Computed values

Task: estimate the DFT (r2SCAN) result for manganese on the iron site (Mn_Fe) in quadruple perovskite YFe4Cu3O12 (space group Im-3) (substitution level 1/8) (remark: doubtful).
Answer: cell length a 7.279 angstrom, mean dopant-site bond length (CN = 6) 1.903 angstrom and volume change per atom -0.091 %

Task: estimate the DFT (r2SCAN) result for hafnium on the tantalum site (Hf_Ta) (next to 8 Ta) in Ta7Mo (space group Cmmm) (3.57% Hf doping).
Answer: cell length a 6.613 angstrom, b 13.17 angstrom, cell parameter along the c axis 3.276 angstrom, mean dopant-site bond length (CN = 8) 2.903 angstrom and volume change per atom 0.841 %

Q: What does DFT (PBEsol) give for Fe2Ni (space group Cmcm)?
A: The cell length a is 3.536 angstrom, the b is 10.88 angstrom, the cell parameter along the c axis is 3.398 angstrom, the density ρ is 8.657 g/cm^3, the average nearest-neighbour interatomic distance is 2.445 angstrom and the shortest interatomic distance is 2.430 angstrom.

Task: estimate the DFT (r2SCAN) result for yttrium on the scandium site (Y_Sc) in a sheet of Sc2Se3 (substitution level 1/14).
Answer: cell length a 3.898 angstrom, distance between the outermost atomic planes 6.278 angstrom, mean dopant-site bond length (CN = 6) 2.845 angstrom and per-atom area change ΔA/A0 1.065 %

Q: What does DFT (r2SCAN) give for BaTl2Cr2O8 (space group R-3m)?
A: The cell length a is 5.758 angstrom and the cell parameter along the c axis is 22.20 angstrom.

Task: estimate the DFT (r2SCAN) result for manganese on the titanium site (Mn_Ti) in ScTiIr (space group P31m) (substitution level 1/9).
Answer: cell length a 6.566 angstrom, cell parameter along the c axis 4.341 angstrom, mean dopant-site bond length (CN = 2) 2.586 angstrom and volume change per atom -0.480 %

Q: What does hybrid DFT (HSE06) give for MgGeN2 (space group I-42d)?
A: The cell length a is 4.676 angstrom, the cell parameter along the c axis is 8.547 angstrom, the density ρ is 4.441 g/cm^3, the average nearest-neighbour interatomic distance is 1.919 angstrom and the shortest interatomic distance is 1.864 angstrom.
In the lab, MgGeN2 (Pna21) shows a density of 4.41 g/cm³ (X-ray density, X-ray powder diffraction).

Task: estimate the DFT (r2SCAN) result for gold on the magnesium site (Au_Mg) in MgC2 (space group P4_2/mnm) (12.5% Au doping).
Answer: cell length a 3.927 angstrom, cell parameter along the c axis 4.998 angstrom, mean dopant-site bond length (CN = 2) 2.023 angstrom and volume change per atom 0.794 %